Calculated properties

MnSbPoO6 (Cc, no. 9) by r2SCAN+U → μ_Mn 3.34 μB
MgFeO3 (Pnma) by r2SCAN+U → μ_Fe 3.48 μB
Cu(NO3)2 (P-1, no. 2) by r2SCAN+rVV10 → μ_Cu 0.67 μB
YbIrO3 (Cmcm, no. 63) by r2SCAN → μ_Yb 0.71 μB, μ_Ir 0.14 μB
SrCuMnTe3 (Cmcm) by r2SCAN+rVV10 → μ_Cu -0.05 μB, μ_Mn 4.24 μB
TlNpSnSe3 (P21/m, no. 11) by r2SCAN+rVV10 → μ_Np 3.71 μB
Fe3PdPt6 (P21/m) by r2SCAN → μ_Pd 0.15 μB
Sc3GeN (P4/mbm, no. 127) by r2SCAN → μ_Ge -0.04 μB
MnTiV4O12 (C2, no. 5) by r2SCAN+U → μ_Mn 4.16 μB, μ_Ti 0.04 μB
Ag3PuCl2F6 (C2/m, no. 12) by r2SCAN+U → μ_Pu 2.82 μB
TaNb4S8 (P63/mmc) by r2SCAN → μ_Ta 0.55 μB
elpasolite Cs2KYbF6 by r2SCAN → μ_Yb 0.96 μB
YbOCl (R-3m) by r2SCAN+rVV10 → μ_Yb 0.92 μB, μ_O 0.05 μB
Ni14PtGe (Amm2, no. 38) by r2SCAN → μ_Pt 0.19 μB
K2U2TiSe6 (C2/m, no. 12) by r2SCAN+rVV10 → μ_U 2.27 μB, μ_Ti 1.04 μB
Sr2AmVO6 (Fm-3m) by r2SCAN → μ_Am 4.77 μB, μ_V 0.55 μB, μ_O -0.05 μB